Relaxed structures from a DFT study of a Si vacancy near the interface of Si3N4 on Si(111)

They can include metastable forms and reference structures, such as a clean host or a free molecule. Learned potentials proposed many of the starting structures, and made any amorphous part.

A periodic cell (H25N83Si171, charge +2), relaxed in HSE06:
279
Lattice="11.5491 0 0 0 13.3358 0 -0.9832 0.6514 26.3475" pbc="T T T"
Si 7.428 6.5 0.438
Si 1.604 3.392 0.477
Si 11.127 6.687 0.453
Si 3.604 6.926 0.553
Si 1.775 10.182 0.643
Si 11.219 0.315 0.715
Si 5.277 3.6 0.681
Si 5.684 10.21 0.706
Si 3.48 0.186 0.758
Si 9.309 10.237 0.917
Si 9.343 3.387 0.986
Si 7.486 0.184 1.135
Si 1.627 5.692 1.155
Si 11.302 9.001 1.227
Si 7.467 8.85 1.378
Si 3.676 9.104 1.441
Si 3.479 2.386 1.543
Si 5.435 5.762 1.502
Si 1.563 12.395 1.478
Si 5.458 12.413 1.536
Si 7.256 2.478 1.573
Si 9.311 5.662 1.591
Si 11.322 2.412 1.704
Si 9.428 12.423 1.786
Si 1.621 5.707 3.627
Si 11.305 9.009 3.695
Si 7.434 8.987 3.779
Si 3.622 9.059 3.8
Si 1.615 12.393 3.847
Si 3.531 2.388 3.881
Si 7.392 2.418 3.903
Si 9.319 5.714 3.933
Si 5.495 5.764 3.86
Si 5.474 12.406 3.877
Si 11.291 2.381 4.01
Si 9.421 12.389 4.066
Si 1.677 7.907 4.519
Si 3.539 4.631 4.556
Si 11.288 4.627 4.638
Si 9.376 7.951 4.62
Si 3.558 11.281 4.602
Si 7.414 11.259 4.594
Si 1.656 1.254 4.728
Si 5.48 1.32 4.662
Si 9.322 1.3 4.734
Si 7.365 4.605 4.707
Si 5.509 7.964 4.664
Si 11.321 11.199 4.674
Si 3.409 4.695 6.894
Si 1.676 7.886 6.908
Si 3.591 11.289 6.941
Si 5.535 1.272 6.988
Si 7.357 4.539 7.045
Si 11.241 4.626 6.998
Si 9.329 7.918 6.98
Si 5.507 7.969 7.013
Si -0.246 11.235 7.009
Si 7.382 11.3 6.964
Si 1.661 1.263 7.068
Si 9.35 1.259 7.079
Si 1.697 10.132 7.716
Si 9.322 10.177 7.72
Si -0.257 6.832 7.766
Si 3.627 6.811 7.824
Si 7.372 6.782 7.807
Si 5.488 10.2 7.808
Si -0.258 13.482 7.842
Si 3.615 13.518 7.8
Si 9.312 3.45 7.885
Si 1.631 3.495 7.851
Si 7.416 13.53 7.895
Si 1.689 10.163 10.036
Si 9.345 10.176 10.038
Si -0.24 6.821 10.11
Si 7.426 6.819 10.15
Si 3.643 13.425 10.129
Si 1.62 3.545 10.225
Si 3.611 6.777 10.188
Si 5.493 10.179 10.168
Si -0.253 13.542 10.208
Si 9.349 3.48 10.256
Si 7.396 13.469 10.283
Si 5.555 3.481 10.739
Si -0.257 9.078 10.721
Si 3.558 2.327 10.776
Si 7.444 9.061 10.845
Si 9.36 5.735 10.891
Si 3.557 9.021 10.851
Si 1.69 12.377 10.871
Si 9.379 12.361 10.894
Si 1.668 5.765 11.034
Si -0.279 2.427 11.132
Si 5.478 12.345 11.136
Si 5.548 5.79 11.171
Si 7.522 2.296 11.259
Si -0.268 9.09 13.008
Si 3.675 2.392 13.111
Si 9.365 5.812 13.208
Si 3.481 9.046 13.164
Si 7.414 9.091 13.162
Si 1.686 12.449 13.204
Si 9.395 12.357 13.216
Si 1.776 5.817 13.417
Si -0.271 2.59 13.569
Si 5.614 5.758 13.618
Si 5.406 12.316 13.566
Si 7.524 2.297 13.709
Si 9.377 8.056 13.886
Si -0.19 11.262 13.898
Si 1.697 1.368 13.997
Si 5.45 8.124 14.021
Si 7.464 11.258 14.021
Si 3.652 4.506 14.099
Si 1.53 8.073 14.091
Si -0.248 5.046 14.228
Si 3.393 11.122 14.185
Si 9.579 1.063 14.329
Si 5.351 1.212 14.353
Si 7.658 4.659 14.366
H 7.647 11.055 15.487
N 9.684 8.226 15.596
N 5.409 8.739 15.63
N 0.159 11.228 15.625
N 2.003 1.432 15.696
N 3.536 3.875 15.682
H 7.083 2.148 15.81
N -0.542 5.875 15.828
N 1.037 8.437 15.798
N 3.006 10.458 15.814
N 9.863 13.574 15.868
N 8.106 4.807 16.047
H 9.361 9.107 15.981
N 4.807 1.239 16.064
H 6.177 8.424 16.216
H 1.597 0.733 16.325
Si 3.366 2.24 16.306
Si -0.422 7.623 16.327
Si 1.334 10.112 16.329
Si 4.31 9.587 16.643
H -0.278 3.202 16.714
Si 9.728 5.01 16.663
Si -0.568 12.392 16.678
N 7.174 2.247 16.817
N 10.287 3.388 16.854
Si 8.776 13.357 17.21
Si 7.113 3.94 17.27
Si 4.03 4.393 17.28
N 7.053 13.011 17.273
Si 5.962 1.151 17.391
N 5.637 4.615 17.481
H 3.24 7.632 17.513
H 8.199 7.883 17.538
H 3.529 12.424 17.588
H 2.001 5.433 17.672
N 5.226 10.579 17.692
N 9.682 11.907 17.675
N 0.676 13.06 17.719
N 3.669 8.51 17.792
N 3.27 2.87 17.881
N 2.941 5.527 18.034
N 10.848 8.164 18.045
N 0.992 10.41 18.021
Si 6.621 11.508 18.053
H 0.348 0.569 18.18
N 9.588 5.818 18.172
Si 9.647 2.714 18.29
N 9.391 1.041 18.438
Si 9.283 7.443 18.409
N 7.858 10.363 18.534
N 3.229 12.156 18.518
N 8.179 3.618 18.643
Si 1.565 11.939 18.715
N 5.137 1.432 19.014
H 10.035 5.366 18.961
Si 0.092 9.345 19.044
Si 9.249 11.215 19.148
H 0.146 3.528 19.163
Si 4.46 11.16 19.195
Si 4.443 8.385 19.304
N -0.595 2.896 19.431
N 6.134 8.117 19.372
H 7.335 1.081 19.543
Si 3.767 2.557 19.45
N 5.896 12.069 19.494
Si 3.082 5.579 19.746
Si 7.35 9.256 19.682
Si 8.694 0.668 19.948
H 1.647 1.726 19.919
N 8.479 7.782 19.998
N 10.349 10.155 20.009
N 3.71 7.128 20.147
Si 7.794 4.178 20.178
Si 5.586 13.586 20.174
N 4.07 4.161 20.262
N 6.611 5.416 20.289
N 4.129 9.814 20.271
N 8.598 12.329 20.318
N 1.189 9.003 20.352
N 1.508 11.965 20.445
N 2.446 1.986 20.49
N 1.532 6.108 20.536
Si 6.832 7.016 20.471
Si 2.206 7.69 20.83
H 9.081 7.887 20.821
N 9.288 4.524 20.932
Si 10.376 3.158 21.003
N 9.173 1.82 21.156
N 6.774 3.239 21.227
Si 5.51 4.414 21.217
N 7.206 9.936 21.218
N 4.374 12.957 21.265
Si 1.362 10.486 21.373
N 6.574 0.656 21.568
Si 2.769 12.511 21.617
Si 7.742 11.548 21.714
N 0.332 3.916 21.783
Si 10.212 10.102 21.786
Si 0.663 5.576 21.9
Si 7.612 1.965 21.969
Si 3.766 9.649 22.036
N 6.53 7.356 22.143
Si 2.077 1.965 22.201
N 2.74 10.938 22.338
N 2.72 8.264 22.378
Si 9.433 5.04 22.52
N -0.84 6.209 22.523
Si 6.602 8.978 22.545
N 0.148 10.433 22.519
N 9.122 11.168 22.604
Si 5.491 13.139 22.57
N 9.608 8.7 22.759
N 2.427 13.683 22.762
N 5.193 4.983 22.865
N 6.533 11.893 23.005
H 2.599 5.49 23.107
N 5.078 9.552 23.066
N 0.604 1.927 23.184
N 3.333 2.697 23.249
N 8.058 5.51 23.315
N 1.679 5.886 23.284
N 9.952 3.618 23.402
Si 6.459 6.111 23.378
Si 0.099 3.53 23.482
Si 10.479 7.478 23.649
N 7.809 1.914 23.668
Si 1.962 7.546 23.77
Si 8.901 9.923 23.788
Si 3.3 1.081 24.019
Si 4.397 3.854 23.994
N 4.963 13.911 24.011
N 0.417 8.208 24.143
N 7.284 9.536 24.082
Si 5.944 10.657 24.066
Si 0.181 9.943 24.174
Si 6.355 1.532 24.556
Si 9.124 2.674 24.579
Si 0.59 1.715 24.888
N 5.599 2.989 24.885
N 10.164 10.171 24.916
Si 8.353 5.702 24.991
H 3.886 7.996 24.958
H 2.01 11.206 24.953
N 6.734 6.449 25.148
N 9.674 6.875 25.13
N 0.631 3.491 25.157
H 6.292 3.665 25.201
N 2.955 7.654 25.168
H 4.938 12.255 25.208
N 10.353 1.476 25.348
H 3.374 5.577 25.306
N 1.125 10.83 25.264
H 10.129 11.115 25.281
N 2.16 0.994 25.377
N 3.875 4.7 25.381
N 5.063 11.257 25.38
N 8.543 4.041 25.593
H 7.646 13.31 25.592
H 8.126 11.277 25.831
N 7.068 0.76 25.856

A periodic cell (H25N83Si171, charge +1, net moment 1 μB), relaxed in HSE06:
279
Lattice="11.5491 0 0 0 13.3358 0 -0.9832 0.6514 26.3475" pbc="T T T"
Si 1.588 3.379 0.487
Si 7.411 6.483 0.46
Si 11.098 6.673 0.49
Si 3.592 6.911 0.574
Si 11.207 0.302 0.722
Si 5.262 3.589 0.698
Si 1.764 10.167 0.654
Si 5.677 10.195 0.702
Si 3.471 0.173 0.759
Si 9.297 10.224 0.928
Si 9.325 3.374 1.006
Si 7.471 0.186 1.157
Si 1.605 5.679 1.165
Si 11.29 8.987 1.254
Si 7.455 8.833 1.389
Si 3.669 9.09 1.449
Si 5.424 5.741 1.545
Si 1.552 12.382 1.482
Si 5.448 12.393 1.531
Si 3.463 2.372 1.551
Si 7.239 2.482 1.627
Si 9.271 5.636 1.649
Si 11.305 2.399 1.716
Si 9.414 12.411 1.798
Si 1.575 5.689 3.628
Si 11.283 8.984 3.712
Si 3.611 9.034 3.807
Si 7.422 8.963 3.791
Si 3.509 2.363 3.89
Si 5.478 5.725 3.92
Si 1.597 12.371 3.852
Si 5.454 12.374 3.866
Si 7.35 2.416 3.972
Si 11.264 2.366 4.024
Si 9.222 5.656 4.027
Si 9.401 12.376 4.079
Si 1.665 7.886 4.522
Si 3.49 4.614 4.553
Si 9.357 7.916 4.639
Si 7.397 11.236 4.597
Si 3.541 11.254 4.602
Si 1.629 1.235 4.731
Si 5.446 1.265 4.666
Si 11.245 4.614 4.656
Si 5.497 7.941 4.681
Si 11.301 11.181 4.681
Si 9.295 1.288 4.757
Si 7.264 4.543 4.946
Si 3.291 4.717 6.876
Si 1.675 7.859 6.911
Si 3.573 11.247 6.941
Si 5.463 1.191 6.985
Si 11.213 4.612 7.013
Si 9.339 7.912 6.996
Si 5.526 7.953 7.03
Si -0.252 11.226 7.017
Si 7.383 11.287 6.969
Si 1.645 1.244 7.07
Si 9.322 1.264 7.101
Si 7.209 4.473 7.42
Si 1.688 10.106 7.718
Si 9.322 10.164 7.725
Si -0.253 6.817 7.776
Si 3.639 6.802 7.833
Si 5.488 10.187 7.81
Si -0.278 13.479 7.846
Si 3.576 13.452 7.801
Si 1.586 3.475 7.867
Si 9.312 3.46 7.922
Si 7.404 6.795 7.853
Si 7.387 13.513 7.884
Si 5.809 3.629 10.042
Si 1.719 10.188 10.037
Si 9.376 10.206 10.043
Si -0.206 6.835 10.119
Si 3.668 13.504 10.125
Si 1.72 3.537 10.229
Si 3.659 6.786 10.193
Si 7.461 6.893 10.18
Si 5.515 10.207 10.171
Si -0.226 13.56 10.213
Si 9.437 3.48 10.273
Si 7.419 13.506 10.27
Si 3.778 2.449 10.681
Si -0.227 9.098 10.719
Si 3.585 9.034 10.842
Si 9.389 5.752 10.885
Si 7.476 9.118 10.867
Si 1.729 12.413 10.863
Si 9.398 12.391 10.886
Si 1.708 5.77 11.019
Si -0.194 2.443 11.138
Si 5.614 5.756 11.098
Si 5.492 12.383 11.116
Si 7.524 2.375 11.159
Si 3.712 2.411 13.034
Si -0.254 9.098 13.007
Si 9.388 5.82 13.201
Si 3.497 9.056 13.155
Si 7.425 9.112 13.18
Si 9.407 12.366 13.208
Si 1.7 12.459 13.194
Si 1.802 5.82 13.406
Si 5.635 5.748 13.548
Si 5.419 12.34 13.549
Si 7.517 2.328 13.639
Si -0.242 2.587 13.564
Si 9.39 8.063 13.882
Si -0.176 11.273 13.888
Si 1.744 1.389 13.95
Si 5.459 8.111 14.002
Si 7.472 11.28 14.024
Si 3.682 4.503 14.073
Si 1.547 8.077 14.082
Si -0.224 5.048 14.217
Si 3.408 11.134 14.175
Si 9.581 1.079 14.304
Si 5.365 1.242 14.319
Si 7.668 4.668 14.343
H 7.651 11.095 15.494
N 9.697 8.228 15.597
N 5.395 8.697 15.628
N 0.166 11.235 15.621
N 2.037 1.445 15.657
N 3.562 3.891 15.668
H 7.134 2.145 15.797
N -0.526 5.877 15.825
N 1.049 8.441 15.795
N 3.016 10.462 15.809
N 9.863 13.587 15.859
N 4.829 1.258 16.043
N 8.112 4.812 16.034
H 9.381 9.114 15.977
H 6.139 8.346 16.224
H 1.623 0.746 16.275
Si 3.389 2.254 16.282
Si -0.409 7.623 16.32
Si 1.341 10.117 16.32
Si 9.734 5.016 16.646
Si 4.315 9.579 16.632
H -0.278 3.199 16.697
Si -0.565 12.404 16.665
N 7.197 2.248 16.807
N 10.291 3.395 16.855
Si 8.781 13.368 17.203
Si 7.124 3.943 17.259
Si 4.043 4.4 17.27
N 7.059 13.016 17.273
Si 5.973 1.159 17.371
N 5.648 4.612 17.491
H 3.242 7.635 17.511
H 8.201 7.892 17.534
H 3.53 12.427 17.586
H 2.012 5.442 17.661
N 5.232 10.576 17.683
N 9.688 11.916 17.67
N 0.683 13.064 17.71
N 3.67 8.513 17.792
N 3.278 2.874 17.866
N 2.949 5.529 18.034
N 10.855 8.163 18.045
N 0.997 10.411 18.018
Si 6.625 11.511 18.044
H 0.368 0.58 18.164
N 9.587 5.821 18.16
Si 9.649 2.721 18.287
N 9.397 1.046 18.439
Si 9.287 7.446 18.398
N 7.863 10.366 18.531
N 3.231 12.156 18.515
N 8.183 3.623 18.643
Si 1.565 11.941 18.708
H 10.062 5.378 18.937
N 5.142 1.434 19.003
Si 0.097 9.347 19.04
Si 9.254 11.22 19.142
H 0.15 3.53 19.165
Si 4.464 11.157 19.184
Si 4.441 8.385 19.304
Si 3.771 2.56 19.436
N -0.596 2.904 19.433
N 6.134 8.117 19.374
H 7.338 1.085 19.541
N 5.897 12.068 19.488
Si 3.081 5.579 19.746
Si 7.352 9.256 19.676
Si 8.696 0.672 19.945
H 1.654 1.715 19.917
N 8.481 7.782 19.993
N 10.352 10.157 20.008
N 3.706 7.129 20.15
Si 7.792 4.18 20.178
Si 5.587 13.587 20.165
N 4.07 4.162 20.262
N 6.61 5.417 20.294
N 4.13 9.815 20.268
N 8.601 12.332 20.316
N 1.19 9.004 20.353
N 1.508 11.967 20.441
N 2.449 1.992 20.485
N 1.53 6.106 20.544
Si 6.835 7.017 20.473
Si 2.203 7.689 20.836
H 9.084 7.886 20.814
N 9.283 4.527 20.942
Si 10.372 3.162 21.002
N 9.172 1.822 21.158
N 6.773 3.24 21.23
Si 5.507 4.414 21.22
N 7.208 9.934 21.214
N 4.374 12.96 21.259
Si 1.361 10.488 21.372
N 6.573 0.657 21.563
Si 2.77 12.513 21.611
Si 7.744 11.548 21.709
N 0.324 3.916 21.793
Si 10.213 10.097 21.786
Si 0.659 5.576 21.911
Si 7.61 1.964 21.971
Si 3.764 9.65 22.033
N 6.533 7.354 22.146
Si 2.075 1.968 22.199
N 2.741 10.94 22.334
N 2.717 8.265 22.386
Si 9.426 5.035 22.534
N 10.705 6.202 22.546
Si 6.603 8.978 22.541
N 0.149 10.428 22.522
N 9.122 11.164 22.6
Si 5.491 13.142 22.565
N 9.608 8.695 22.767
N 2.427 13.685 22.756
N 5.186 4.984 22.87
N 6.532 11.893 23
H 2.601 5.493 23.107
N 5.078 9.552 23.059
N 0.599 1.922 23.185
N 3.327 2.698 23.253
N 8.051 5.508 23.329
N 1.681 5.886 23.29
N 9.941 3.615 23.418
Si 6.453 6.111 23.387
Si 0.088 3.522 23.49
N 7.8 1.909 23.672
Si 10.47 7.472 23.671
Si 1.961 7.543 23.781
Si 8.9 9.922 23.788
Si 3.295 1.08 24.019
Si 4.389 3.855 24.003
N 4.961 13.909 24.009
N 7.282 9.536 24.077
Si 5.943 10.657 24.061
N 0.413 8.203 24.151
Si 0.177 9.938 24.179
Si 6.347 1.533 24.563
Si 9.113 2.67 24.593
Si 0.583 1.707 24.89
N 5.587 2.987 24.892
N 10.159 10.166 24.916
Si 8.338 5.695 25.009
H 3.882 7.983 24.982
H 2.005 11.197 24.97
N 0.622 3.482 25.163
H 6.272 3.661 25.229
N 6.719 6.442 25.162
N 9.657 6.871 25.155
N 2.949 7.64 25.184
H 4.935 12.246 25.212
H 3.369 5.575 25.322
N 1.117 10.821 25.273
H 10.124 11.1 25.304
N 2.153 0.985 25.375
N 10.344 1.468 25.353
N 3.869 4.697 25.394
N 5.059 11.247 25.375
N 8.525 4.034 25.609
H 7.656 13.344 25.619
H 8.121 11.263 25.841
N 7.062 0.785 25.876

A periodic cell (H25N83Si171), relaxed in HSE06:
279
Lattice="11.5491 0 0 0 13.3358 0 -0.9832 0.6514 26.3475" pbc="T T T"
Si 1.578 3.372 0.486
Si 7.404 6.478 0.476
Si 11.1 6.663 0.512
Si 3.59 6.901 0.588
Si 11.2 0.296 0.727
Si 5.254 3.584 0.701
Si 1.761 10.157 0.667
Si 5.675 10.193 0.714
Si 3.463 0.162 0.751
Si 9.316 3.368 1.011
Si 9.297 10.214 0.95
Si 7.463 0.185 1.167
Si 1.608 5.665 1.194
Si 11.292 8.974 1.287
Si 7.45 8.829 1.409
Si 3.447 2.358 1.527
Si 3.669 9.081 1.462
Si 1.545 12.374 1.486
Si 5.439 12.393 1.544
Si 7.23 2.482 1.643
Si 5.42 5.729 1.564
Si 11.295 2.392 1.722
Si 9.264 5.629 1.667
Si 9.404 12.407 1.811
Si 1.601 5.654 3.668
Si 11.289 8.966 3.739
Si 3.486 2.35 3.849
Si 3.611 9.014 3.822
Si 7.41 8.958 3.815
Si 5.462 5.689 3.945
Si 1.583 12.363 3.857
Si 5.433 12.382 3.884
Si 7.314 2.41 3.994
Si 11.245 2.359 4.031
Si 9.213 5.644 4.055
Si 9.384 12.373 4.095
Si 1.671 7.858 4.544
Si 3.494 4.557 4.611
Si 9.351 7.911 4.65
Si 3.528 11.238 4.603
Si 7.372 11.241 4.612
Si 1.613 1.227 4.733
Si 5.393 1.27 4.686
Si 11.244 4.607 4.667
Si 5.494 7.912 4.699
Si 11.288 11.171 4.687
Si 9.27 1.29 4.766
Si 7.253 4.531 4.998
Si 1.759 7.78 6.933
Si 3.565 11.26 6.941
Si 5.232 1.585 6.997
Si 3.678 4.257 6.955
Si 11.26 4.617 7.022
Si 9.351 7.947 7.007
Si -0.254 11.199 7.024
Si 7.319 11.376 6.984
Si 1.573 1.229 7.079
Si 9.264 1.278 7.114
Si 5.517 7.905 7.052
Si 7.255 4.489 7.507
Si 1.706 10.062 7.705
Si 9.281 10.214 7.718
Si 1.63 3.467 7.828
Si 3.707 6.568 7.786
Si -0.23 6.832 7.768
Si 5.468 10.17 7.801
Si 3.543 13.483 7.763
Si 11.212 13.454 7.838
Si 7.214 0.352 7.85
Si 9.362 3.477 7.929
Si 7.439 6.818 7.865
Si 5.888 3.673 9.993
Si 1.733 10.189 10.023
Si 9.378 10.227 10.036
Si -0.185 6.842 10.113
Si 3.666 13.53 10.092
Si 1.748 3.531 10.197
Si 3.692 6.757 10.153
Si 7.48 6.912 10.192
Si 5.514 10.215 10.162
Si 7.394 13.55 10.239
Si -0.231 13.563 10.203
Si 9.468 3.485 10.279
Si 3.829 2.48 10.649
Si -0.221 9.111 10.706
Si 3.594 9.013 10.814
Si 1.735 12.422 10.841
Si 9.41 5.761 10.883
Si 7.483 9.138 10.866
Si 9.376 12.418 10.862
Si 1.733 5.764 11
Si -0.162 2.448 11.129
Si 5.639 5.762 11.107
Si 5.483 12.401 11.092
Si 7.542 2.399 11.167
Si 3.731 2.423 13.009
Si -0.251 9.107 12.995
Si 3.503 9.049 13.134
Si 9.398 5.825 13.2
Si 7.428 9.122 13.177
Si 9.398 12.38 13.189
Si 1.704 12.464 13.175
Si 1.809 5.821 13.391
Si 5.648 5.756 13.549
Si 5.416 12.348 13.528
Si 7.529 2.338 13.638
Si -0.228 2.585 13.553
Si 1.762 1.395 13.931
Si 9.395 8.069 13.875
Si -0.177 11.283 13.872
Si 5.465 8.115 13.997
Si 7.469 11.292 14.016
Si 3.693 4.509 14.065
Si 1.55 8.079 14.068
Si -0.214 5.048 14.212
Si 3.41 11.132 14.155
Si 9.587 1.085 14.298
Si 5.375 1.25 14.307
Si 7.676 4.676 14.345
H 7.644 11.119 15.488
N 2.052 1.448 15.642
N 9.7 8.231 15.593
N 5.397 8.71 15.622
N 0.163 11.239 15.611
N 3.569 3.897 15.664
H 7.144 2.15 15.798
N -0.518 5.879 15.826
N 1.052 8.444 15.787
N 3.016 10.466 15.798
N 9.867 13.592 15.858
N 4.838 1.264 16.037
N 8.119 4.819 16.04
H 9.394 9.122 15.97
H 6.148 8.367 16.216
H 1.64 0.742 16.252
Si 3.398 2.259 16.272
Si -0.405 7.625 16.312
Si 1.34 10.121 16.307
Si 9.742 5.019 16.647
Si 4.314 9.587 16.623
H -0.278 3.193 16.691
Si -0.564 12.407 16.657
N 7.204 2.253 16.809
N 10.297 3.399 16.863
Si 8.785 13.373 17.201
Si 7.13 3.948 17.26
Si 4.047 4.402 17.265
N 7.063 13.021 17.273
Si 5.977 1.165 17.366
N 5.652 4.613 17.497
H 3.239 7.645 17.506
H 8.203 7.889 17.532
H 3.531 12.428 17.584
H 2.015 5.445 17.656
N 5.233 10.58 17.68
N 9.691 11.92 17.67
N 0.686 13.063 17.703
N 3.672 8.52 17.788
N 3.282 2.876 17.859
N 2.951 5.529 18.034
N 10.858 8.166 18.042
N 0.998 10.412 18.01
Si 6.627 11.514 18.04
H 0.38 0.586 18.15
N 9.594 5.822 18.163
Si 9.652 2.724 18.292
N 9.398 1.049 18.441
Si 9.291 7.447 18.396
N 7.864 10.369 18.53
N 3.232 12.157 18.513
N 8.185 3.626 18.648
Si 1.566 11.941 18.701
H 10.077 5.383 18.937
N 5.143 1.437 19
Si 0.099 9.349 19.035
Si 9.256 11.223 19.14
H 0.151 3.529 19.177
Si 4.466 11.159 19.182
Si 4.441 8.388 19.3
Si 3.772 2.564 19.431
N -0.598 2.905 19.443
N 6.133 8.119 19.375
H 7.336 1.084 19.539
N 5.9 12.07 19.485
Si 3.081 5.581 19.745
Si 7.353 9.258 19.675
Si 8.694 0.674 19.945
H 1.657 1.709 19.911
N 8.482 7.784 19.992
N 10.354 10.158 20.008
N 3.704 7.133 20.146
Si 7.793 4.183 20.181
Si 5.587 13.589 20.161
N 4.071 4.165 20.261
N 6.61 5.42 20.296
N 1.192 9.006 20.35
N 4.131 9.818 20.267
N 8.601 12.334 20.316
N 1.506 11.966 20.435
N 2.447 1.999 20.479
N 1.53 6.107 20.549
Si 6.835 7.02 20.475
Si 2.203 7.691 20.838
H 9.084 7.889 20.814
N 9.282 4.531 20.948
Si 10.368 3.163 21.012
N 9.167 1.823 21.16
N 6.772 3.244 21.233
Si 5.507 4.418 21.222
N 7.207 9.936 21.213
N 4.374 12.957 21.253
Si 1.359 10.489 21.37
N 6.569 0.659 21.561
Si 2.769 12.514 21.604
Si 7.744 11.548 21.709
N 0.325 3.917 21.798
Si 10.214 10.094 21.788
Si 0.661 5.577 21.92
Si 7.606 1.965 21.975
Si 3.764 9.653 22.032
N 6.532 7.357 22.149
Si 2.069 1.972 22.195
N 2.74 10.943 22.33
N 2.718 8.268 22.387
Si 9.423 5.037 22.541
Si 6.601 8.981 22.543
N 0.15 10.427 22.523
N -0.843 6.199 22.557
N 9.123 11.162 22.598
Si 5.489 13.141 22.562
N 2.424 13.688 22.744
N 9.609 8.693 22.77
N 5.185 4.987 22.871
N 6.532 11.896 23
H 2.607 5.498 23.108
N 5.078 9.558 23.059
N 0.59 1.916 23.18
N 3.32 2.7 23.25
N 8.051 5.513 23.336
N 1.687 5.89 23.292
N 9.933 3.607 23.412
Si 6.452 6.114 23.396
Si 0.081 3.515 23.491
N 7.795 1.903 23.675
Si 10.47 7.471 23.683
Si 1.965 7.545 23.787
Si 8.9 9.923 23.79
Si 3.287 1.078 24.014
Si 4.384 3.856 24.004
N 4.954 13.908 24.003
N 7.282 9.539 24.076
Si 5.943 10.66 24.066
N 0.415 8.203 24.151
Si 0.177 9.937 24.183
Si 6.34 1.529 24.566
Si 9.107 2.667 24.597
Si 0.574 1.699 24.887
N 5.58 2.983 24.886
N 10.159 10.16 24.915
Si 8.336 5.696 25.02
H 3.882 7.982 24.998
H 2.005 11.189 24.985
N 0.612 3.477 25.157
H 6.26 3.654 25.238
N 6.717 6.444 25.168
N 9.659 6.868 25.167
N 2.948 7.639 25.193
H 4.937 12.246 25.224
H 3.375 5.579 25.324
N 1.115 10.815 25.282
H 10.121 11.081 25.333
N 2.143 0.972 25.363
N 10.336 1.463 25.352
N 3.87 4.699 25.393
N 5.062 11.246 25.383
N 8.519 4.032 25.611
H 7.652 13.347 25.63
N 7.049 0.782 25.881
H 8.126 11.245 25.859
